Computed values

formula, space group, method, V/N [Å3/atom]
LiHgAsO4, Cmcm, r²SCAN, 12.8